Relaxed structures from a DFT study of a Si dangling bond (backed by two Ge and one Si) near the interface of HfO2/SiO2 on Si0.75Ge0.25(001) strained to Si

They can include metastable forms and reference structures, such as a clean host or a free molecule. Learned potentials proposed many of the starting structures, and made any amorphous part.

A reaction's end (Ge22H4Hf33O130Si100, charge +1, net moment 1 μB), relaxed in r2SCAN:
289
Lattice="10.8885 0 0 0 10.8885 0 1.0626 -0.3853 38.1647" pbc="T T T"
O 2.865 2.74 0.065
O 8.336 8.102 0.078
Si 4.058 3.849 0.224
Si 9.501 9.233 0.233
Si 1.627 1.714 0.341
Si 1.994 7.064 0.328
Si 4.08 9.368 0.272
Si 7.203 6.981 0.423
Si 7.501 1.78 0.501
Si 9.133 3.535 0.459
Ge 2.85 0.032 1.55
Si 0.26 8.134 1.547
Si 8.525 0.03 1.631
Si 5.682 2.763 1.61
Si 3.076 5.492 1.634
Ge 5.597 8.185 1.642
Ge 0.082 2.759 1.73
Ge 8.332 5.376 1.706
Si 4.307 1.362 2.942
Ge 1.563 4.2 2.992
Si 9.815 6.769 2.975
Si 1.542 9.522 2.994
Ge 7.036 9.604 2.98
Si 6.936 4.077 3.119
Si 4.343 6.796 3.106
Si 9.781 1.29 3.153
Si 5.629 0.036 4.379
Ge 2.938 2.723 4.353
Si 8.362 2.703 4.415
Si 0.215 5.492 4.441
Ge 8.41 8.145 4.356
Si 2.927 8.187 4.378
Si 0.268 -0.042 4.47
Si 5.666 5.464 4.501
Si 1.598 1.363 5.807
Si 6.993 1.364 5.752
Si 4.271 4.095 5.774
Si 9.744 4.082 5.779
Si 1.578 6.843 5.759
Si 7.047 6.818 5.826
Si 4.3 9.54 5.771
Si 9.753 9.513 5.772
Ge 8.368 -0.005 7.136
Ge 5.623 2.711 7.14
Si 2.977 0.034 7.164
Si 0.219 2.725 7.162
Ge 2.921 5.47 7.159
Si 8.419 5.461 7.169
Ge 11.08 8.142 7.169
Si 5.668 8.186 7.168
Si 9.747 1.362 8.527
Si 1.555 4.097 8.547
Ge 7.007 4.112 8.54
Si 4.326 6.811 8.546
Ge 1.58 9.56 8.542
Si 4.303 1.364 8.582
Si 9.732 6.792 8.596
Si 7.02 9.529 8.561
Si 5.699 0.021 9.93
Si 11.047 -0.006 9.911
Ge 8.366 2.692 9.948
Si 2.958 2.785 9.9
Si 11.105 5.441 9.946
Si 5.641 5.461 9.945
Si 8.37 8.176 9.942
Ge 2.97 8.167 9.955
Si 1.562 1.388 11.133
Si 9.71 4.107 11.282
Si 1.568 6.798 11.326
Si 6.994 6.823 11.288
Si 4.381 9.555 11.286
Si 7.008 1.335 11.395
Si 4.318 4.105 11.357
Si 9.704 9.535 11.353
Ge 2.967 0.099 12.509
Ge 11.062 2.651 12.543
Si 2.983 5.524 12.702
Ge 8.342 5.468 12.693
Ge 5.688 8.183 12.747
Si 11.103 8.171 12.682
Si 8.343 -0.032 12.798
Si 5.668 2.722 12.762
Ge 1.567 4.064 13.883
Si 1.652 9.588 13.875
Si 4.294 1.322 14.079
Si 9.773 1.312 14.065
Si 9.75 6.842 14.081
Si 6.99 4.095 14.159
Si 4.241 6.903 14.185
Ge 7.038 9.515 14.349
Si 2.644 2.494 15.23
Si 10.925 5.203 15.234
Si 0.55 0.168 15.299
Si 8.717 2.962 15.321
Si 5.843 5.75 15.446
Si 3.261 8.759 15.356
Si 5.058 10.407 15.405
Si 8.255 7.826 15.626
O 1.575 1.366 15.745
O 9.823 4.093 15.805
O 7.068 6.74 15.889
H 0.806 5.811 16.34
O 3.068 3.301 16.575
O 8.175 2.189 16.658
O 11.187 10.234 16.704
H 5.299 -0.05 16.812
O 2.472 8.635 16.826
O 5.116 5.401 16.866
O 8.897 8.07 17.126
Si 1.272 9.35 17.676
Si 2.594 3.375 18.117
O 6.473 3.544 18.055
Si 7.858 2.71 18.155
O 1.068 3.965 18.234
O 10.03 5.9 18.159
Si 5.311 4.646 18.27
Si 9.785 7.49 18.36
O 11.217 8.242 18.386
O 2.685 1.895 18.738
O 9.224 3.458 18.659
O 3.825 4.214 18.793
Si 10.502 4.48 18.801
O 1.957 10.255 18.834
O 7.454 1.491 19.114
O 5.941 5.573 19.446
Si 2.059 0.75 19.669
O 9.003 7.725 19.795
O 11.445 1.274 20.034
O 6.662 10.066 20.136
Si 7.527 0.543 20.403
O 10.724 4.728 20.377
O 9.12 0.248 20.608
O 2.915 0.566 21.026
Si 6.372 5.179 20.957
Si 10.388 1.028 21.203
O 7.819 4.532 21.245
Si 9.187 7.982 21.386
Hf 5.99 8.789 21.452
O 5.273 4.145 21.592
O 6.36 6.649 21.672
O 7.062 1.212 21.794
O 3.241 5.751 21.824
O 10.346 8.955 21.758
Hf 9.709 4.459 21.974
O 10.024 2.41 22.055
O 4.141 8.226 22.065
O 9.318 6.574 22.248
O 7.839 8.555 22.209
O 2.832 3.139 22.321
Si 3.877 4.356 22.345
O 1.538 7.692 22.309
O 11.057 0.282 22.484
Si 3 7.176 22.531
O 5.396 10.26 22.726
Hf 3.124 1.03 22.929
O 11.277 4.811 23.304
Hf 0.685 9.232 23.277
O 2.578 9.952 23.448
Hf 7.564 6.62 23.481
Hf 6.565 0.843 23.675
O 4.883 1.943 23.729
O 1.58 1.814 23.899
O 3.83 4.584 24.008
O 6.454 4.994 23.989
Hf 10.423 1.541 24.095
O 8.844 4.855 24.112
O 8.395 1.976 24.161
O 3.327 7.191 24.21
O 5.866 7.597 24.209
Hf 1.832 3.826 24.325
Hf 4.431 9.179 24.27
O 11.444 7.827 24.818
Hf 10.413 6.028 24.88
O 8.707 7.442 24.944
O 10.621 10.603 24.882
O 6.203 10.14 25.045
Hf 5.022 5.913 25.143
O 3.699 0.334 25.222
Hf 7.492 3.597 25.168
O 10.979 3.069 25.413
O 1.359 5.476 25.625
O 6.563 1.665 25.696
Hf 4.523 2.195 25.857
O 2.699 3.011 26.061
O 5.573 4.006 26.106
Hf 2.137 7.314 26.157
O 3.698 8.767 26.181
O 6.675 6.276 26.498
O 3.74 6.017 26.671
O 8.592 9.759 26.674
O 9.768 5.989 26.764
Hf 6.812 -0.247 26.898
Hf 8.28 7.579 26.931
Hf 10.511 10.421 26.926
O 1.44 0.774 27.014
O 1.264 9.118 27.024
Hf 3.012 10.473 27.048
O 7.975 3.755 27.068
O 9.906 1.449 27.186
Hf 0.92 2.714 27.298
O 4.67 0.901 27.511
O 6.482 8.825 27.73
Hf 6.486 4.914 28.05
O 1.91 6.891 28.225
O 9.958 7.93 28.18
O 7.241 1.125 28.346
O 10.365 3.909 28.371
Hf 8.852 2.488 28.52
O 2.212 3.792 28.479
O 4.874 3.684 28.639
Hf 3.361 5.47 28.638
O 8.009 6.156 28.72
Hf 9.94 5.852 28.889
O 5.196 6.404 29.018
O 2.766 9.698 29.021
O 10.602 10.323 29.022
Hf 0.82 8.509 29.116
Hf 5.568 1.871 29.347
O 0.896 1.867 29.507
O 7.271 3.458 29.556
Hf 5.746 8.34 29.55
O 5.373 10.482 29.83
O 3.696 1.5 30.046
Hf 2.33 2.963 30.346
O 11.04 6.939 30.285
O 9.247 1.867 30.423
O 2.865 5.125 30.538
O 7.355 8.218 30.549
Hf 10.867 0.488 30.72
Hf 3.564 10.366 30.676
O 9.516 4.634 30.96
O 0.922 9.355 31.033
O 4.394 8.48 31.089
O 5.837 2.461 31.396
Hf 7.897 3.238 31.526
O 1.918 0.852 31.749
O 1.048 3.681 31.835
Si 7.69 8.415 32.115
O 3.506 3.386 32.204
Si 10.567 4.484 32.166
O 7.016 4.92 32.204
Hf 11.141 7.855 32.248
O 9.87 0.073 32.425
O 2.372 7.208 32.411
O 9.156 7.858 32.381
O 7.442 9.957 32.515
Hf 2.509 5.175 32.579
Si 4.816 2.584 32.665
O 7.822 1.726 32.796
O 11.229 5.812 32.805
O 6.493 7.583 32.94
O 3.156 9.838 32.889
O 4.218 1.113 33.047
Si 8.409 0.259 33.083
Si 2.7 0.485 33.148
O 4.694 5.96 33.135
Hf 4.016 7.97 33.098
Si 6.348 5.928 33.235
O 9.789 3.601 33.317
O 5.416 3.304 34.002
O 11.205 8.696 34.093
O 1.854 0.825 34.445
O 2.436 5.121 34.582
O 7.191 5.772 34.639
O 8.308 0.106 34.714
Si 9.979 3.433 34.962
O 3.289 7.621 34.99
O 11.486 2.897 35.367
O 9.192 7.47 35.389
O 3.47 2.527 35.494
O 8.729 2.577 35.478
Si 5.097 2.782 35.532
O 9.706 4.966 35.514
Si 10.661 8.17 35.481
Si 1.947 1.939 35.629
Si 8.429 6.05 35.639
Si 2.472 6.369 35.572
Si 7.793 1.253 35.73
O 6.178 1.551 35.664
H 11.075 5.942 35.704
O 11.648 6.761 35.739
O 5.433 3.788 36.774
O 10.909 9.107 36.777
O 1.897 1.177 37.052
O 2.708 5.893 37.088
O 7.816 5.986 37.126
O 8.118 0.75 37.217
H 5.785 9.552 37.222
O 4.039 7.869 37.95

A reaction's end (Ge22H4Hf33O130Si100, charge +1, net moment 1 μB), relaxed in r2SCAN:
289
Lattice="10.8885 0 0 0 10.8885 0 1.0626 -0.3853 38.1647" pbc="T T T"
O 2.815 2.732 0.044
O 8.333 8.151 0.091
Si 4.033 3.844 0.235
Si 9.502 9.271 0.222
Si 2.01 7.047 0.285
Si 4.101 9.362 0.278
Si 9.104 3.536 0.428
Si 7.217 7.006 0.396
Si 1.678 1.684 0.503
Si 7.479 1.768 0.492
Si 0.262 8.122 1.505
Ge 2.902 -0.015 1.629
Si 8.516 0.039 1.646
Si 5.667 2.758 1.607
Si 3.07 5.496 1.638
Ge 5.608 8.172 1.647
Ge 10.925 2.771 1.734
Ge 8.33 5.386 1.684
Si 4.327 1.377 2.985
Ge 1.565 4.197 2.992
Si 9.82 6.772 2.956
Si 1.521 9.485 3.003
Ge 7.031 9.601 2.987
Si 6.935 4.084 3.104
Si 4.345 6.789 3.111
Si 9.767 1.287 3.171
Si 5.637 0.026 4.401
Ge 2.93 2.725 4.372
Si 8.352 2.712 4.419
Si 0.205 5.489 4.434
Ge 8.413 8.138 4.351
Si 2.925 8.173 4.386
Si 5.669 5.459 4.503
Si 0.264 10.838 4.473
Si 1.591 1.354 5.815
Si 6.994 1.366 5.764
Si 4.271 4.099 5.783
Si 9.737 4.084 5.782
Si 1.574 6.831 5.763
Si 7.048 6.815 5.827
Si 4.293 9.533 5.78
Si 9.748 9.508 5.775
Ge 8.367 -0.008 7.142
Ge 5.618 2.709 7.148
Si 2.972 0.029 7.173
Si 0.212 2.722 7.164
Ge 2.918 5.467 7.168
Si 8.415 5.461 7.175
Ge 11.077 8.135 7.171
Si 5.666 8.18 7.172
Si 9.744 1.36 8.534
Ge 7.003 4.111 8.546
Ge 1.575 9.554 8.547
Si 4.298 1.361 8.589
Si 1.55 4.092 8.552
Si 4.323 6.809 8.552
Si 9.728 6.789 8.601
Si 7.015 9.526 8.565
Si 5.695 0.018 9.935
Si 11.043 -0.01 9.916
Si 2.953 2.781 9.906
Si 8.366 8.174 9.947
Ge 8.361 2.689 9.953
Si 11.1 5.437 9.95
Si 5.637 5.458 9.951
Ge 2.967 8.164 9.961
Si 1.558 1.384 11.138
Si 9.705 4.104 11.288
Si 1.564 6.795 11.33
Si 6.989 6.82 11.294
Si 4.377 9.553 11.291
Si 7.004 1.332 11.401
Si 4.313 4.102 11.362
Si 9.699 9.533 11.358
Ge 2.963 0.096 12.515
Ge 11.057 2.647 12.549
Si 2.978 5.522 12.707
Ge 8.337 5.464 12.699
Si 11.099 8.168 12.686
Si 8.337 -0.036 12.803
Si 5.663 2.72 12.768
Ge 5.684 8.181 12.752
Ge 1.563 4.061 13.887
Si 1.647 9.584 13.879
Si 4.29 1.32 14.085
Si 9.768 1.308 14.07
Si 9.746 6.838 14.085
Si 6.984 4.092 14.166
Si 4.236 6.902 14.188
Ge 7.033 9.513 14.355
Si 2.639 2.492 15.236
Si 10.921 5.2 15.24
Si 0.544 0.164 15.303
Si 8.711 2.957 15.327
Si 3.256 8.758 15.362
Si 5.054 10.406 15.41
Si 5.836 5.748 15.452
Si 8.252 7.823 15.631
O 1.569 1.362 15.743
O 9.819 4.089 15.803
O 7.063 6.737 15.886
H 0.806 5.809 16.342
O 3.061 3.299 16.578
O 8.173 2.182 16.662
O 11.182 10.23 16.705
H 5.296 -0.049 16.816
O 2.467 8.634 16.828
O 5.105 5.405 16.868
O 8.895 8.068 17.125
Si 1.268 9.349 17.683
O 6.471 3.549 18.036
Si 2.589 3.372 18.123
Si 7.852 2.71 18.159
O 1.063 3.964 18.234
O 10.026 5.897 18.154
Si 5.307 4.646 18.273
Si 9.781 7.486 18.364
O 11.213 8.237 18.385
O 2.68 1.891 18.739
O 9.22 3.457 18.655
O 3.822 4.211 18.794
Si 10.497 4.479 18.806
O 1.952 10.255 18.836
O 7.436 1.498 19.119
O 5.941 5.57 19.445
Si 2.056 0.749 19.678
O 8.995 7.723 19.792
O 11.443 1.273 20.04
O 6.655 10.068 20.135
Si 7.52 0.543 20.406
O 10.719 4.73 20.378
O 9.115 0.253 20.594
O 2.914 0.564 21.03
Si 6.372 5.182 20.96
Si 10.379 1.029 21.205
O 7.817 4.53 21.239
Si 9.184 7.984 21.385
Hf 5.986 8.794 21.459
O 5.27 4.149 21.59
O 6.363 6.654 21.667
O 10.35 8.953 21.743
O 7.062 1.21 21.798
O 3.239 5.752 21.821
Hf 9.704 4.461 21.98
O 10.017 2.412 22.053
O 4.136 8.227 22.054
O 9.313 6.577 22.244
O 7.84 8.562 22.209
O 2.833 3.138 22.32
Si 3.875 4.358 22.345
O 1.535 7.692 22.305
O 11.037 0.279 22.488
Si 2.997 7.178 22.527
O 5.385 10.268 22.728
Hf 3.127 1.031 22.937
O 11.275 4.812 23.303
Hf 0.679 9.23 23.275
O 2.57 9.952 23.446
Hf 7.563 6.627 23.484
Hf 6.562 0.846 23.682
O 4.885 1.951 23.732
O 1.574 1.813 23.893
O 3.826 4.589 24.007
O 6.451 5 23.982
Hf 10.418 1.54 24.102
O 8.842 4.858 24.11
O 8.391 1.98 24.161
O 3.326 7.196 24.204
O 5.863 7.605 24.202
Hf 1.829 3.827 24.326
Hf 4.424 9.184 24.271
O 11.442 7.825 24.814
Hf 10.411 6.029 24.885
O 8.708 7.446 24.943
O 10.617 10.603 24.885
O 6.199 10.143 25.046
Hf 5.019 5.918 25.14
O 3.696 0.338 25.212
Hf 7.487 3.602 25.167
O 10.978 3.072 25.413
O 1.359 5.477 25.624
O 6.56 1.667 25.699
Hf 4.521 2.2 25.863
O 2.696 3.011 26.058
O 5.57 4.009 26.097
Hf 2.134 7.316 26.159
O 3.693 8.77 26.178
O 6.677 6.273 26.488
O 3.74 6.022 26.668
O 8.586 9.765 26.674
O 9.77 5.992 26.766
Hf 6.803 -0.247 26.903
Hf 8.278 7.583 26.932
Hf 10.504 10.421 26.932
O 1.434 0.777 27.012
O 1.258 9.119 27.019
Hf 3.003 10.476 27.043
O 7.974 3.755 27.065
O 9.904 1.452 27.189
Hf 0.917 2.718 27.302
O 4.663 0.901 27.509
O 6.478 8.816 27.715
Hf 6.485 4.916 28.045
O 1.91 6.895 28.225
O 9.953 7.938 28.176
O 7.239 1.13 28.344
O 10.365 3.912 28.371
Hf 8.851 2.492 28.521
O 2.216 3.791 28.479
O 4.878 3.675 28.626
Hf 3.356 5.472 28.641
O 8.006 6.16 28.714
Hf 9.938 5.858 28.897
O 5.2 6.393 29.01
O 2.754 9.704 29.006
O 10.597 10.329 29.026
Hf 0.813 8.51 29.124
Hf 5.569 1.876 29.349
O 0.9 1.872 29.512
Hf 5.753 8.328 29.541
O 7.27 3.462 29.56
O 5.377 10.479 29.806
O 3.706 1.505 30.063
O 11.037 6.946 30.283
O 9.245 1.869 30.424
Hf 2.335 2.972 30.354
O 2.874 5.121 30.537
O 7.374 8.22 30.523
Hf 10.87 0.493 30.722
Hf 3.573 10.351 30.654
O 9.517 4.64 30.948
O 0.921 9.367 31.037
O 4.39 8.475 31.055
O 5.835 2.482 31.408
Hf 7.904 3.245 31.529
O 1.929 0.862 31.747
O 1.047 3.69 31.836
Si 7.699 8.432 32.089
O 3.493 3.394 32.225
Si 10.568 4.501 32.156
O 7.049 4.924 32.231
Hf 11.151 7.881 32.287
O 9.879 0.1 32.438
O 2.383 7.225 32.42
O 9.161 7.88 32.378
O 7.446 9.982 32.461
Hf 2.5 5.2 32.598
Si 4.814 2.607 32.672
O 7.819 1.738 32.811
O 11.223 5.83 32.789
O 6.492 7.609 32.907
O 3.193 9.847 32.872
Si 8.405 0.265 33.072
Si 2.726 0.483 33.123
O 4.226 1.144 33.096
O 4.721 5.957 33.105
Hf 4.048 7.96 33.11
Si 6.372 5.956 33.236
O 9.795 3.599 33.302
O 5.4 3.325 34.023
O 11.217 8.74 34.099
O 1.861 0.829 34.426
O 2.418 5.175 34.575
O 7.212 5.859 34.639
O 8.267 0.07 34.7
Si 9.949 3.462 34.948
O 3.41 7.599 34.977
O 11.478 2.902 35.373
O 9.278 7.497 35.423
Si 1.944 2.004 35.524
O 8.768 2.51 35.468
Si 5.111 2.793 35.541
O 9.628 4.929 35.519
Si 10.783 8.153 35.524
O 3.461 2.535 35.558
Si 8.482 6.097 35.629
Si 2.439 6.431 35.591
Si 7.792 1.225 35.718
O 6.177 1.555 35.674
O 11.83 6.984 35.906
O 5.428 3.777 36.8
O 10.889 9.256 36.788
H 1.298 0.284 36.925
O 1.891 1.063 36.99
O 2.855 5.845 37.059
O 7.818 6.042 37.11
O 8.104 0.724 37.216
H 5.789 9.588 37.242
O 4.026 7.905 37.971

A reaction's end (Ge22H4Hf33O130Si100, charge +1, net moment 1 μB), relaxed in r2SCAN:
289
Lattice="10.8885 0 0 0 10.8885 0 1.0626 -0.3853 38.1647" pbc="T T T"
O 2.852 2.761 0.064
O 8.314 8.134 0.105
Si 4.054 3.861 0.238
Si 9.464 9.282 0.209
Si 4.075 9.388 0.29
Si 1.626 1.726 0.362
Si 7.194 6.997 0.414
Si 2 7.072 0.355
Si 7.488 1.779 0.508
Si 9.118 3.541 0.452
Si 0.238 8.158 1.517
Ge 2.848 0.048 1.569
Si 5.675 2.771 1.617
Ge 5.591 8.191 1.648
Si 8.512 0.044 1.654
Ge 0.067 2.772 1.732
Ge 8.323 5.389 1.696
Si 3.079 5.501 1.658
Si 4.302 1.378 2.957
Ge 1.553 4.209 3
Si 9.809 6.788 2.96
Si 1.526 9.526 2.988
Ge 7.022 9.614 2.99
Si 6.935 4.091 3.118
Si 4.343 6.809 3.123
Si 9.775 1.305 3.165
Si 5.621 0.047 4.389
Ge 2.93 2.736 4.364
Si 8.357 2.719 4.421
Si 0.204 5.511 4.436
Si 2.916 8.2 4.381
Ge 8.405 8.154 4.355
Si 0.264 -0.033 4.472
Si 5.667 5.473 4.509
Si 1.591 1.371 5.813
Si 6.988 1.376 5.756
Si 4.267 4.108 5.78
Si 9.739 4.099 5.781
Si 7.046 6.829 5.831
Si 1.57 6.854 5.76
Si 9.746 9.523 5.772
Si 4.29 9.551 5.777
Ge 8.363 0.006 7.137
Ge 5.617 2.722 7.145
Si 2.97 0.044 7.172
Si 0.213 2.737 7.163
Ge 2.915 5.483 7.161
Si 8.415 5.473 7.175
Si 5.662 8.196 7.169
Ge 11.074 8.153 7.171
Si 9.742 1.373 8.528
Si 1.55 4.107 8.549
Ge 7.002 4.123 8.543
Si 4.32 6.822 8.548
Ge 1.574 9.569 8.546
Si 4.299 1.374 8.587
Si 9.729 6.803 8.6
Si 7.015 9.539 8.562
Si 5.696 0.03 9.933
Si 11.041 0.004 9.913
Si 2.954 2.795 9.902
Si 5.636 5.471 9.947
Si 11.102 5.451 9.948
Si 8.366 8.187 9.944
Ge 8.361 2.701 9.95
Ge 2.966 8.176 9.958
Si 1.558 1.398 11.134
Si 9.706 4.115 11.283
Si 1.565 6.807 11.329
Si 6.989 6.833 11.289
Si 4.377 9.564 11.288
Si 7.005 1.344 11.398
Si 4.313 4.114 11.359
Si 9.699 9.546 11.355
Ge 2.962 0.107 12.51
Ge 11.059 2.66 12.545
Si 2.979 5.533 12.705
Ge 8.339 5.478 12.692
Ge 5.684 8.191 12.75
Si 11.099 8.181 12.683
Si 8.339 -0.023 12.801
Si 5.664 2.73 12.763
Ge 1.564 4.071 13.887
Si 1.649 9.596 13.877
Si 4.291 1.329 14.079
Si 9.772 1.32 14.067
Si 9.746 6.849 14.081
Si 6.989 4.103 14.157
Si 4.238 6.909 14.187
Ge 7.035 9.524 14.352
Si 2.642 2.5 15.23
Si 10.921 5.212 15.235
Si 0.548 0.176 15.301
Si 8.714 2.972 15.319
Si 5.843 5.755 15.445
Si 3.259 8.765 15.356
Si 5.054 10.415 15.406
Si 8.251 7.833 15.626
O 1.572 1.373 15.751
O 9.82 4.102 15.81
O 7.063 6.748 15.892
H 0.802 5.822 16.341
O 3.071 3.305 16.576
O 8.168 2.199 16.656
O 11.184 10.241 16.706
H 5.292 -0.041 16.814
O 2.47 8.638 16.826
O 5.121 5.396 16.867
O 8.894 8.073 17.128
Si 1.27 9.354 17.674
Si 2.594 3.378 18.116
O 6.467 3.535 18.075
Si 7.858 2.71 18.156
O 1.066 3.966 18.232
O 10.029 5.903 18.162
Si 5.309 4.646 18.273
Si 9.784 7.493 18.358
O 11.215 8.246 18.387
O 2.687 1.899 18.74
O 9.222 3.46 18.661
O 3.821 4.22 18.797
Si 10.501 4.48 18.797
O 1.956 10.256 18.835
O 7.468 1.481 19.11
O 5.941 5.575 19.447
Si 2.06 0.752 19.665
O 9.003 7.726 19.796
O 0.558 1.276 20.035
O 6.668 10.062 20.137
Si 7.532 0.539 20.402
O 10.727 4.725 20.375
O 9.123 0.241 20.616
O 2.917 0.567 21.024
Si 6.375 5.177 20.955
Si 10.392 1.025 21.204
O 7.822 4.531 21.247
Si 9.191 7.98 21.386
Hf 5.995 8.783 21.449
O 5.275 4.142 21.59
O 6.363 6.644 21.674
O 7.064 1.212 21.791
O 3.244 5.749 21.822
O 10.348 8.954 21.761
Hf 9.713 4.456 21.97
O 10.027 2.406 22.058
O 4.146 8.223 22.066
O 9.325 6.571 22.248
O 7.842 8.549 22.211
O 2.833 3.136 22.32
Si 3.879 4.353 22.34
O 1.542 7.692 22.307
O 11.066 0.281 22.485
Si 3.004 7.174 22.528
O 5.401 10.256 22.724
Hf 3.126 1.026 22.924
O 11.281 4.805 23.305
Hf 0.689 9.23 23.277
O 2.583 9.95 23.449
Hf 7.571 6.614 23.478
Hf 6.568 0.839 23.671
O 4.885 1.937 23.729
O 1.586 1.811 23.904
O 3.835 4.581 24.005
O 6.46 4.986 23.986
Hf 10.428 1.537 24.095
O 8.848 4.848 24.114
O 8.399 1.969 24.164
O 3.331 7.189 24.207
O 5.872 7.591 24.209
Hf 1.838 3.824 24.324
Hf 4.437 9.175 24.268
O 11.445 7.822 24.816
Hf 10.415 6.02 24.882
O 8.711 7.433 24.946
O 10.626 10.601 24.885
O 6.211 10.134 25.041
Hf 5.033 5.907 25.135
O 3.706 0.326 25.227
Hf 7.498 3.59 25.169
O 10.983 3.066 25.414
O 1.363 5.473 25.625
O 6.566 1.658 25.696
Hf 4.527 2.187 25.859
O 2.703 3.011 26.066
O 5.577 3.998 26.106
Hf 2.137 7.317 26.148
O 3.703 8.76 26.181
O 6.682 6.263 26.498
O 3.741 6.008 26.656
O 8.601 9.751 26.676
O 9.773 5.98 26.767
Hf 6.822 -0.254 26.893
Hf 8.287 7.568 26.933
Hf 10.518 10.414 26.931
O 1.448 0.769 27.018
O 1.268 9.112 27.023
O 7.982 3.741 27.071
Hf 3.018 10.466 27.051
O 9.917 1.443 27.193
Hf 0.921 2.708 27.294
O 4.674 0.897 27.516
O 6.484 8.817 27.717
Hf 6.499 4.901 28.052
O 1.922 6.886 28.216
O 9.962 7.92 28.184
O 7.248 1.116 28.348
O 10.373 3.898 28.376
Hf 8.86 2.478 28.529
O 2.213 3.783 28.49
O 4.88 3.673 28.643
Hf 3.37 5.46 28.595
O 8.012 6.145 28.721
Hf 9.945 5.844 28.901
O 5.192 6.389 29.003
O 2.765 9.69 29.022
O 10.606 10.312 29.027
Hf 0.822 8.493 29.127
Hf 5.58 1.859 29.353
O 0.906 1.848 29.52
Hf 5.74 8.327 29.532
O 7.282 3.447 29.566
O 5.377 10.471 29.825
O 3.707 1.487 30.058
Hf 2.336 2.937 30.341
O 11.053 6.924 30.284
O 9.258 1.858 30.43
O 2.868 5.16 30.523
O 7.342 8.188 30.533
Hf 10.869 0.464 30.733
Hf 3.569 10.351 30.674
O 9.531 4.632 30.962
O 0.92 9.345 31.044
O 4.39 8.464 31.07
O 5.848 2.453 31.403
Hf 7.916 3.223 31.541
O 1.924 0.845 31.761
O 1.083 3.697 31.822
Si 7.672 8.386 32.1
O 3.525 3.409 32.201
Si 10.593 4.487 32.16
O 7.019 4.9 32.218
Hf 11.124 7.869 32.293
O 9.85 0.035 32.416
O 2.393 7.24 32.442
O 9.132 7.818 32.365
Hf 2.559 5.234 32.475
O 7.42 9.932 32.486
Si 4.829 2.596 32.672
O 7.83 1.702 32.802
O 11.275 5.81 32.794
O 6.45 7.562 32.914
O 3.199 9.844 32.89
Si 8.39 0.221 33.082
O 4.22 1.137 33.07
O 4.668 5.922 33.114
Hf 4.074 7.984 33.103
Si 2.717 0.483 33.154
Si 6.337 5.902 33.249
O 9.829 3.576 33.298
O 5.428 3.32 34.008
O 11.159 8.723 34.085
O 1.864 0.81 34.455
O 7.172 5.803 34.647
O 8.258 0.031 34.705
O 2.374 5.181 34.668
Si 9.997 3.433 34.953
H 1.78 4.494 35.031
O 3.416 7.585 34.974
O 11.595 2.998 35.323
O 9.227 7.452 35.38
O 8.858 2.434 35.453
O 3.487 2.541 35.488
Si 5.129 2.788 35.541
O 9.616 4.898 35.502
Si 10.702 8.162 35.52
Si 1.98 1.917 35.638
Si 8.451 6.051 35.637
Si 7.82 1.199 35.732
O 6.216 1.566 35.653
Si 2.42 6.542 35.685
O 11.785 7.001 35.883
O 5.446 3.788 36.786
O 10.777 9.227 36.765
O 1.903 1.177 37.06
O 2.803 5.882 37.103
O 7.809 6.012 37.12
O 8.104 0.721 37.233
H 5.776 9.57 37.237
O 4.018 7.902 37.975
